We ran rev-vdW-DF2 on α-TiNBr (Pmmn) and found that its magnetic moment is 0.00 μB/atom.